Relaxed structures from a DFT study of interstitial Cl at the Frank partial of vacancy type in Si (Fd-3m)

They can include metastable forms and reference structures, such as a clean host or a free molecule. Learned potentials proposed many of the starting structures, and made any amorphous part.

The defect in the dipole's cell (ClSi616, charge +1), relaxed in r2SCAN:
617
Lattice="21.269 -20.057 -2.2998 19.0102 20.057 1.6686 0 0 15.3992" pbc="T T T"
Si 29.559 -3.355 -0.666
Si 31.865 -7.095 -0.565
Si 34.044 -6.099 -0.6
Si 34.062 -3.714 -0.636
Si 36.279 -2.804 -0.624
Si 22.989 -13.395 -0.36
Si 23.016 -11.045 -0.365
Si 29.711 -10.62 -0.45
Si 25.245 -10.186 -0.396
Si 25.269 -7.834 -0.397
Si 20.741 -7.291 -0.357
Si 27.461 -6.863 -0.441
Si 20.728 -4.986 -0.352
Si 27.461 -4.506 -0.429
Si 22.928 -4.216 -0.362
Si 18.598 -1.137 -0.365
Si 18.433 -17.284 -0.335
Si 20.706 -16.529 -0.344
Si 20.733 -14.179 -0.339
Si 16.223 -13.257 -0.299
Si 16.217 -10.907 -0.292
Si 18.497 -10.317 -0.328
Si 18.504 -8.003 -0.336
Si 14.018 -6.866 -0.292
Si 14.035 -4.535 -0.328
Si 16.342 -4.165 -0.343
Si 22.751 -1.937 -0.289
Si 11.755 -9.686 -0.191
Si 11.727 -7.303 -0.161
Si 24.858 -1.115 -0.213
Si 7.349 -6.038 -0.082
Si 24.858 1.155 -0.129
Si 7.385 -3.625 -0.041
Si 9.656 -2.88 -0.046
Si 2.813 -0.385 0.044
Si 27.14 1.378 0.044
Si 7.307 0.436 0.131
Si 9.544 -0.349 0.244
Cl 30.271 1.636 0.756
Si 30.813 -0.497 1.032
Si 33.108 -0.579 1.203
Si 30.716 -3.957 1.322
Si 32.952 -2.997 1.312
Si 13.18 -1.363 1.277
Si 39.697 -0.386 1.304
Si 37.449 0.387 1.281
Si 30.721 -6.38 1.366
Si 15.459 -1.139 1.433
Si 30.684 3.718 1.415
Si 33.009 3.797 1.386
Si 32.959 6.201 1.417
Si 26.364 -13.271 1.537
Si 26.389 -10.898 1.525
Si 28.574 -9.911 1.484
Si 28.604 -7.528 1.477
Si 24.117 -7.153 1.538
Si 26.304 -3.892 1.53
Si 15.437 1.125 1.53
Si 28.527 7.433 1.502
Si 28.507 9.803 1.527
Si 21.855 -17.293 1.578
Si 24.114 -16.495 1.57
Si 17.315 -14.117 1.619
Si 24.134 -14.134 1.562
Si 19.594 -13.423 1.592
Si 19.619 -11.083 1.594
Si 21.873 -10.322 1.566
Si 15.116 -10.067 1.644
Si 21.89 -7.989 1.564
Si 15.109 -7.727 1.629
Si 17.4 -7.231 1.593
Si 17.419 -4.936 1.583
Si 24.112 -4.825 1.553
Si 19.638 -4.223 1.577
Si 12.963 -3.648 1.597
Si 19.609 -1.918 1.569
Si 21.752 -1.149 1.633
Si 17.546 1.945 1.605
Si 26.253 6.929 1.619
Si 24.074 10.986 1.618
Si 24.088 13.347 1.626
Si 12.84 -10.598 1.722
Si 26.06 -1.602 1.713
Si 21.716 1.152 1.681
Si 17.361 4.222 1.68
Si 23.941 4.191 1.664
Si 12.775 4.409 1.739
Si 26.239 4.594 1.651
Si 19.56 5.002 1.671
Si 19.546 7.308 1.677
Si 14.992 7.792 1.713
Si 21.782 8.04 1.657
Si 15.024 10.15 1.713
Si 21.795 10.358 1.651
Si 17.249 11.032 1.686
Si 17.278 13.385 1.682
Si 19.531 14.181 1.663
Si 19.559 16.531 1.669
Si 21.831 17.289 1.662
Si 8.404 -6.971 1.83
Si 10.652 -6.354 1.791
Si 10.658 -3.939 1.838
Si 23.861 1.918 1.778
Si 12.802 6.784 1.752
Si 10.566 10.564 1.764
Si 3.971 -3.552 1.912
Si 6.24 -2.798 1.901
Si 3.989 2.796 1.945
Si 10.691 3.137 1.932
Si 6.226 3.652 1.935
Si 6.235 6.043 1.909
Si 8.416 7.036 1.876
Si 6.189 -0.388 2.031
Si 27.687 0.08 2.011
Si 3.951 0.404 1.981
Si 10.564 0.676 2.226
Si 29.653 -0.87 3.005
Si 12.606 -0.117 3.145
Si 36.281 -2.806 3.231
Si 36.323 -0.406 3.199
Si 34.085 0.387 3.162
Si 31.862 -7.091 3.297
Si 34.043 -6.098 3.272
Si 34.063 -3.713 3.262
Si 29.544 -3.282 3.27
Si 34.033 2.823 3.291
Si 36.304 3.569 3.268
Si 29.711 -10.62 3.405
Si 27.462 -6.85 3.418
Si 27.465 -4.489 3.442
Si 16.455 -1.899 3.379
Si 14.229 1.579 3.449
Si 29.603 6.547 3.439
Si 31.873 7.079 3.373
Si 18.437 -17.28 3.519
Si 20.709 -16.528 3.507
Si 20.735 -14.178 3.513
Si 22.991 -13.393 3.491
Si 23.019 -11.043 3.487
Si 18.478 -10.339 3.524
Si 25.247 -10.182 3.457
Si 18.493 -8.02 3.515
Si 25.272 -7.828 3.457
Si 20.733 -7.3 3.494
Si 20.725 -4.993 3.498
Si 14.034 -4.536 3.523
Si 16.34 -4.166 3.507
Si 22.926 -4.219 3.489
Si 18.597 -1.137 3.485
Si 18.554 1.162 3.533
Si 29.582 4.17 3.459
Si 25.164 10.13 3.538
Si 27.431 10.707 3.473
Si 16.183 -13.314 3.553
Si 16.195 -10.95 3.559
Si 14.016 -6.868 3.56
Si 22.754 -1.938 3.561
Si 24.863 -1.117 3.632
Si 20.697 1.934 3.595
Si 27.302 3.688 3.57
Si 13.976 3.862 3.639
Si 20.653 4.239 3.593
Si 16.165 4.811 3.615
Si 22.867 4.964 3.59
Si 16.16 7.137 3.631
Si 22.882 7.263 3.58
Si 25.166 7.786 3.552
Si 18.384 7.989 3.607
Si 18.4 10.321 3.606
Si 13.882 10.863 3.645
Si 20.652 11.096 3.582
Si 13.911 13.237 3.633
Si 20.677 13.435 3.583
Si 16.133 14.123 3.61
Si 22.953 14.142 3.56
Si 16.153 16.488 3.603
Si 18.409 17.293 3.597
Si 11.754 -9.689 3.666
Si 11.726 -7.305 3.692
Si 24.87 1.153 3.719
Si 11.666 7.473 3.691
Si 11.704 9.859 3.685
Si 7.349 -6.038 3.771
Si 7.385 -3.625 3.809
Si 9.656 -2.88 3.804
Si 9.557 6.309 3.801
Si 2.813 -0.384 3.893
Si 0.565 0.388 3.87
Si 27.158 1.377 3.873
Si 7.362 2.87 3.864
Si 9.546 3.882 3.851
Si 7.307 0.438 3.981
Si 9.543 -0.348 4.094
Si 30.737 0.324 4.901
Si 13.179 -1.364 5.127
Si 32.967 -0.453 5.05
Si 37.455 0.391 5.136
Si 30.723 -6.367 5.227
Si 30.735 -3.947 5.188
Si 32.905 -2.899 5.157
Si 39.7 -0.386 5.157
Si 30.621 2.913 5.215
Si 32.885 3.664 5.226
Si 28.575 -9.904 5.337
Si 28.609 -7.519 5.332
Si 15.457 -1.14 5.283
Si 32.918 6.09 5.266
Si 21.856 -17.292 5.43
Si 24.114 -16.494 5.421
Si 24.135 -14.133 5.413
Si 19.59 -13.425 5.442
Si 26.365 -13.268 5.388
Si 19.617 -11.086 5.443
Si 26.391 -10.894 5.377
Si 21.871 -10.321 5.416
Si 21.89 -7.989 5.415
Si 17.392 -7.241 5.443
Si 24.117 -7.149 5.39
Si 17.414 -4.944 5.432
Si 24.11 -4.821 5.408
Si 19.633 -4.229 5.426
Si 26.296 -3.876 5.388
Si 12.962 -3.649 5.446
Si 19.608 -1.923 5.418
Si 15.439 1.124 5.378
Si 28.528 7.428 5.382
Si 28.507 9.798 5.389
Si 17.312 -14.125 5.469
Si 15.103 -10.089 5.492
Si 15.102 -7.744 5.478
Si 21.75 -1.153 5.481
Si 21.714 1.148 5.526
Si 17.548 1.944 5.454
Si 17.361 4.221 5.53
Si 23.943 4.187 5.515
Si 26.245 4.574 5.506
Si 19.559 5.001 5.522
Si 26.255 6.913 5.469
Si 19.546 7.308 5.527
Si 21.782 8.039 5.509
Si 21.795 10.357 5.502
Si 17.248 11.033 5.536
Si 24.073 10.985 5.471
Si 24.088 13.347 5.478
Si 17.278 13.385 5.533
Si 19.531 14.182 5.513
Si 19.558 16.532 5.519
Si 21.83 17.29 5.512
Si 12.829 -10.635 5.566
Si 10.651 -6.355 5.641
Si 26.072 -1.582 5.558
Si 23.86 1.913 5.624
Si 12.775 4.409 5.589
Si 12.802 6.784 5.603
Si 14.991 7.792 5.564
Si 15.023 10.15 5.566
Si 10.565 10.566 5.618
Si 8.403 -6.973 5.682
Si 10.657 -3.94 5.688
Si 6.238 -2.794 5.749
Si 8.416 7.037 5.728
Si 3.97 -3.551 5.762
Si 3.95 0.405 5.831
Si 3.988 2.796 5.795
Si 10.691 3.138 5.782
Si 6.225 3.652 5.786
Si 6.235 6.043 5.761
Si 6.188 -0.385 5.88
Si 27.687 0.125 5.87
Si 10.564 0.677 6.075
Si 29.721 -0.686 6.787
Si 36.313 -0.403 7.045
Si 12.606 -0.116 6.994
Si 34.077 0.396 6.999
Si 31.865 -7.087 7.147
Si 34.036 -6.07 7.112
Si 34.045 -3.671 7.089
Si 29.584 -3.163 7.086
Si 36.276 -2.799 7.078
Si 34.025 2.814 7.13
Si 36.294 3.567 7.116
Si 16.453 -1.902 7.228
Si 29.613 3.976 7.191
Si 29.616 6.407 7.242
Si 31.86 7.031 7.207
Si 22.991 -13.39 7.34
Si 23.021 -11.038 7.335
Si 29.713 -10.618 7.254
Si 25.251 -10.17 7.306
Si 25.283 -7.812 7.306
Si 20.73 -7.303 7.343
Si 27.474 -6.812 7.265
Si 20.72 -4.996 7.349
Si 27.503 -4.434 7.281
Si 22.92 -4.223 7.341
Si 18.596 -1.14 7.333
Si 14.23 1.579 7.297
Si 27.43 10.703 7.326
Si 18.431 -17.281 7.366
Si 20.705 -16.527 7.356
Si 20.734 -14.177 7.362
Si 16.177 -13.32 7.401
Si 16.192 -10.957 7.408
Si 18.474 -10.343 7.372
Si 18.49 -8.024 7.364
Si 14.013 -6.875 7.407
Si 14.031 -4.542 7.371
Si 16.337 -4.17 7.356
Si 22.753 -1.943 7.408
Si 18.555 1.16 7.382
Si 20.699 1.931 7.444
Si 27.314 3.671 7.429
Si 20.653 4.237 7.443
Si 22.868 4.96 7.441
Si 22.883 7.259 7.43
Si 25.168 7.775 7.401
Si 25.165 10.122 7.387
Si 20.651 11.096 7.431
Si 20.677 13.435 7.433
Si 22.951 14.143 7.41
Si 18.41 17.294 7.448
Si 11.752 -9.704 7.508
Si 11.723 -7.316 7.538
Si 24.862 -1.123 7.479
Si 13.977 3.86 7.488
Si 16.166 4.811 7.465
Si 16.16 7.136 7.481
Si 11.666 7.473 7.541
Si 18.383 7.989 7.456
Si 11.704 9.859 7.538
Si 18.4 10.321 7.456
Si 13.884 10.86 7.5
Si 13.914 13.232 7.493
Si 16.134 14.123 7.462
Si 16.155 16.488 7.457
Si 7.346 -6.029 7.614
Si 24.84 1.144 7.577
Si 7.383 -3.619 7.657
Si 9.656 -2.878 7.653
Si 2.813 -0.384 7.745
Si 0.566 0.389 7.722
Si 27.117 1.378 7.739
Si 7.362 2.87 7.714
Si 9.546 3.881 7.701
Si 9.558 6.308 7.652
Si 7.307 0.437 7.831
Si 9.543 -0.348 7.943
Si 30.731 0.352 8.778
Si 32.962 -0.439 8.897
Si 30.731 -3.911 9.015
Si 32.907 -2.881 9.008
Si 13.18 -1.363 8.975
Si 39.695 -0.385 9.006
Si 37.447 0.39 8.983
Si 30.719 -6.346 9.065
Si 15.458 -1.139 9.132
Si 30.613 2.903 9.076
Si 32.879 3.654 9.071
Si 32.913 6.077 9.113
Si 26.365 -13.266 9.237
Si 26.392 -10.891 9.224
Si 28.574 -9.898 9.182
Si 28.611 -7.509 9.176
Si 24.117 -7.147 9.237
Si 26.305 -3.874 9.229
Si 15.439 1.125 9.227
Si 28.543 7.365 9.188
Si 28.513 9.757 9.219
Si 21.854 -17.291 9.278
Si 24.113 -16.494 9.27
Si 17.31 -14.124 9.317
Si 24.136 -14.132 9.261
Si 19.588 -13.425 9.291
Si 19.617 -11.086 9.291
Si 21.871 -10.321 9.264
Si 15.103 -10.088 9.34
Si 21.89 -7.989 9.263
Si 15.101 -7.744 9.326
Si 17.391 -7.241 9.291
Si 17.412 -4.944 9.281
Si 24.115 -4.82 9.253
Si 19.629 -4.229 9.276
Si 12.962 -3.648 9.294
Si 19.607 -1.924 9.266
Si 21.749 -1.154 9.328
Si 17.548 1.943 9.302
Si 26.259 6.902 9.318
Si 24.072 10.983 9.317
Si 24.088 13.346 9.325
Si 12.828 -10.634 9.414
Si 26.064 -1.586 9.411
Si 21.705 1.146 9.382
Si 17.363 4.22 9.379
Si 23.947 4.181 9.364
Si 12.776 4.405 9.437
Si 26.25 4.565 9.357
Si 19.561 5 9.372
Si 19.545 7.307 9.376
Si 14.993 7.789 9.415
Si 21.78 8.038 9.356
Si 15.026 10.147 9.417
Si 21.794 10.357 9.35
Si 17.249 11.032 9.386
Si 17.28 13.385 9.383
Si 19.532 14.182 9.363
Si 19.559 16.532 9.37
Si 21.83 17.29 9.362
Si 8.402 -6.967 9.516
Si 10.651 -6.355 9.485
Si 10.658 -3.94 9.535
Si 23.849 1.909 9.484
Si 12.804 6.778 9.451
Si 10.567 10.569 9.47
Si 3.97 -3.551 9.611
Si 6.239 -2.796 9.6
Si 3.989 2.796 9.646
Si 10.692 3.135 9.631
Si 6.226 3.653 9.636
Si 6.236 6.044 9.61
Si 8.417 7.038 9.578
Si 6.189 -0.387 9.731
Si 27.682 0.114 9.719
Si 3.951 0.405 9.681
Si 10.565 0.675 9.925
Si 29.713 -0.699 10.642
Si 12.607 -0.118 10.844
Si 34.046 -3.672 10.933
Si 29.585 -3.177 10.935
Si 36.277 -2.799 10.928
Si 36.309 -0.403 10.897
Si 34.071 0.395 10.851
Si 31.873 -7.103 10.97
Si 34.038 -6.072 10.957
Si 34.021 2.814 10.979
Si 36.291 3.567 10.966
Si 29.612 3.986 11.045
Si 29.713 -10.621 11.097
Si 27.474 -6.816 11.112
Si 27.5 -4.439 11.127
Si 16.455 -1.898 11.077
Si 14.231 1.578 11.148
Si 29.613 6.416 11.087
Si 31.859 7.033 11.05
Si 27.428 10.713 11.144
Si 18.432 -17.279 11.214
Si 20.706 -16.526 11.206
Si 20.736 -14.176 11.21
Si 22.992 -13.389 11.189
Si 23.022 -11.038 11.183
Si 18.477 -10.339 11.221
Si 25.252 -10.171 11.154
Si 18.491 -8.021 11.213
Si 25.282 -7.813 11.153
Si 20.731 -7.302 11.191
Si 20.72 -4.995 11.196
Si 14.033 -4.535 11.22
Si 16.34 -4.166 11.205
Si 22.92 -4.223 11.185
Si 18.598 -1.137 11.182
Si 18.55 1.161 11.233
Si 25.167 7.776 11.244
Si 25.165 10.123 11.233
Si 16.179 -13.313 11.25
Si 16.194 -10.95 11.256
Si 14.016 -6.866 11.254
Si 22.747 -1.944 11.258
Si 24.855 -1.125 11.33
Si 20.692 1.933 11.296
Si 27.316 3.66 11.285
Si 13.977 3.859 11.338
Si 20.657 4.238 11.293
Si 16.166 4.808 11.314
Si 22.875 4.96 11.29
Si 16.162 7.133 11.33
Si 22.882 7.259 11.277
Si 18.384 7.988 11.306
Si 18.401 10.32 11.306
Si 13.883 10.867 11.344
Si 20.652 11.096 11.281
Si 13.911 13.245 11.332
Si 20.678 13.435 11.283
Si 16.134 14.126 11.309
Si 22.952 14.143 11.258
Si 16.152 16.491 11.303
Si 18.408 17.295 11.297
Si 11.753 -9.687 11.351
Si 11.726 -7.304 11.385
Si 24.846 1.142 11.43
Si 11.669 7.466 11.387
Si 11.71 9.849 11.379
Si 7.349 -6.038 11.464
Si 7.385 -3.625 11.507
Si 9.656 -2.88 11.503
Si 9.547 3.879 11.55
Si 9.559 6.305 11.499
Si 2.812 -0.384 11.594
Si 0.565 0.389 11.57
Si 27.128 1.361 11.595
Si 7.363 2.869 11.563
Si 7.308 0.436 11.681
Si 9.544 -0.349 11.793
Si 30.707 0.32 12.639
Si 32.95 -0.452 12.744
Si 30.754 -3.99 12.827
Si 13.181 -1.364 12.826
Si 37.451 0.391 12.83
Si 30.735 -6.398 12.892
Si 32.905 -2.903 12.86
Si 39.697 -0.386 12.855
Si 30.607 2.947 12.946
Si 32.879 3.667 12.918
Si 28.574 -9.91 13.028
Si 28.61 -7.527 13.017
Si 15.459 -1.139 12.982
Si 32.912 6.093 12.962
Si 28.517 7.454 12.986
Si 28.501 9.816 13.047
Si 21.855 -17.292 13.127
Si 24.114 -16.495 13.119
Si 24.135 -14.134 13.111
Si 19.593 -13.422 13.139
Si 26.364 -13.27 13.085
Si 19.619 -11.082 13.14
Si 26.39 -10.897 13.072
Si 21.873 -10.321 13.113
Si 21.89 -7.989 13.111
Si 17.4 -7.231 13.141
Si 24.116 -7.151 13.084
Si 17.418 -4.935 13.131
Si 24.107 -4.824 13.099
Si 19.637 -4.223 13.125
Si 26.294 -3.884 13.072
Si 12.963 -3.648 13.145
Si 19.609 -1.919 13.117
Si 15.438 1.125 13.079
Si 17.314 -14.116 13.165
Si 15.116 -10.065 13.187
Si 15.109 -7.726 13.174
Si 21.751 -1.15 13.18
Si 21.706 1.15 13.23
Si 17.547 1.944 13.156
Si 17.362 4.221 13.229
Si 23.955 4.188 13.217
Si 26.262 4.57 13.21
Si 19.56 5.001 13.22
Si 26.257 6.912 13.164
Si 19.547 7.307 13.226
Si 21.783 8.039 13.206
Si 21.796 10.357 13.2
Si 17.249 11.032 13.235
Si 24.074 10.986 13.165
Si 24.088 13.347 13.174
Si 17.279 13.385 13.231
Si 19.532 14.182 13.212
Si 19.558 16.532 13.218
Si 21.83 17.29 13.211
Si 12.841 -10.597 13.26
Si 10.652 -6.354 13.337
Si 26.049 -1.596 13.264
Si 23.849 1.916 13.33
Si 12.776 4.406 13.288
Si 12.803 6.78 13.301
Si 14.993 7.789 13.261
Si 15.026 10.147 13.26
Si 10.571 10.558 13.304
Si 8.404 -6.972 13.374
Si 10.658 -3.939 13.386
Si 6.24 -2.798 13.449
Si 8.417 7.036 13.424
Si 3.971 -3.552 13.461
Si 3.951 0.404 13.53
Si 3.989 2.795 13.494
Si 10.692 3.135 13.482
Si 6.226 3.652 13.484
Si 6.236 6.043 13.458
Si 6.189 -0.388 13.58
Si 27.679 0.087 13.588
Si 10.565 0.675 13.775
Si 29.678 -0.976 14.366
Si 36.313 -0.403 14.74
Si 12.607 -0.118 14.694
Si 34.072 0.393 14.688
Si 34.02 2.829 14.824
Si 36.295 3.571 14.817
Si 29.579 4.255 14.807
Si 16.456 -1.898 14.929
Si 29.581 6.604 14.896
Si 31.866 7.081 14.891
Si 14.229 1.578 14.999
Si 27.431 10.706 15.009
Si 18.553 1.162 15.085
Si 20.696 1.934 15.148
Si 20.654 4.24 15.141
Si 22.869 4.964 15.136
Si 22.884 7.262 15.128
Si 25.169 7.785 15.093
Si 25.164 10.13 15.083
Si 20.652 11.096 15.13
Si 20.678 13.435 15.132
Si 22.953 14.143 15.108
Si 18.409 17.294 15.146
Si 27.331 3.69 15.152
Si 13.976 3.861 15.189
Si 16.165 4.811 15.164
Si 16.16 7.137 15.18
Si 11.666 7.472 15.238
Si 18.384 7.989 15.156
Si 11.704 9.857 15.23
Si 18.401 10.321 15.155
Si 13.884 10.859 15.189
Si 13.915 13.231 15.172
Si 16.134 14.123 15.158
Si 16.154 16.488 15.15
Si 9.558 6.308 15.349
Si 0.566 0.388 15.419
Si 7.362 2.869 15.413
Si 9.546 3.881 15.399
